Computed values

* Ga₄In₃P₇ (R3m): GFN1-xTB (tight binding) Hill shear modulus 32.95 GPa, isotropic Young's modulus in the Voigt–Reuss–Hill (VRH) scheme 85.57 GPa, stiffness matrix element C11 116.7 GPa, stiffness matrix element C12 46.87 GPa, stiffness matrix element C13 43.23 GPa, stiffness matrix element C33 137.6 GPa
* HgMnSSe (R3m): PET-OMat-S (machine-learned potential) (remark: not the ground state) Hill shear modulus 13.24 GPa, isotropic Young's modulus in the Voigt–Reuss–Hill (VRH) scheme 36.38 GPa, stiffness matrix element C11 69.78 GPa, stiffness matrix element C12 39.22 GPa, stiffness matrix element C13 35.09 GPa, stiffness matrix element C33 75.30 GPa
* cubic perovskite CaO₃Ti: BLYP Hill shear modulus 102.1 GPa, isotropic Young's modulus in the Voigt–Reuss–Hill (VRH) scheme 255.5 GPa, stiffness matrix element C11 314.8 GPa, stiffness matrix element C12 99.60 GPa, stiffness matrix element C44 98.57 GPa [experiment: CaO3Ti (perovskite, Pnma): shear modulus = 104 GPa (isotropic aggregate value)]
* CoFeMnPd (Pmmm): SevenNet-0 (machine-learned potential) (remark: doubtful: it relaxed to a cell whose proportions differ from the given one's by over 8%) Hill shear modulus 67.84 GPa, isotropic Young's modulus in the Voigt–Reuss–Hill (VRH) scheme 182.0 GPa, Poisson's ratio (Hill) 0.341, longitudinal sound velocity v_l (polycrystalline) 5.481 km/s, polycrystalline transverse sound velocity 2.690 km/s, Debye temperature (elastic) 390.4 K